BaPt3P3 in Pm-3n
functional: r²SCAN
nearest neighbours (Pt–P): 2.34 Å
nearest neighbours (Ba–Pt): 3.70 Å